When the reaction F* + HfCp(NMe2)3 → NMe2* + Hf(C5H5)F(NMe2)2 (HfCp(NMe2)3 = (cyclopentadienyl)tris(dimethylamido)hafnium) on a-SiO<sub>2</sub> (F coverage: 4.1 nm⁻²) (simulation cell cross-section 1.45 nm²) is calculated with r²SCAN+rVV10 (remark: this method missed its lab check on barriers; a higher saddle may lie on the way; a lower path may exist; one patch of a glass that a learned potential made; the slab has a lower form), the activation barrier relative to the adsorbed state is 0.00 eV, the TS energy relative to separated reactants is -0.89 eV and the largest barrier from any local minimum along the path is 0.16 eV.
When the reaction Ge2H6(g) → GeH3* + GeH3* (dissociative adsorption; the two halves go to facing atoms of two dimer rows) at whichever two nearby dimer atoms give the lowest path (bare Si and bare Si) on clean Si(001)-(2×1) under +3.0% biaxial strain (periodic surface cell, 2.51 nm²) is calculated with r²SCAN+rVV10 (remark: this method missed its lab check on barriers; the path was followed in a higher electronic state), the E<sub>a</sub> from the adsorbed state is 0.59 eV, the transition state energy with respect to the isolated reactants is -0.12 eV, the reverse activation barrier E<sub>a</sub>(rev) is 2.41 eV and the overall kinetic barrier (largest cumulative energy climb between any state and a later one) is 0.59 eV.